Computed values

When the neutral magnesium vacancy in Mg<sub>3</sub>NF<sub>3</sub> in #221 (Mg-rich limit) is calculated with r²SCAN, the E<sub>form</sub> is 5.8 eV. When the neutral oxygen vacancy in rhombohedral YOF in #166 (O-rich limit) is calculated with r²SCAN, the E<sub>form</sub> is 7.2 eV.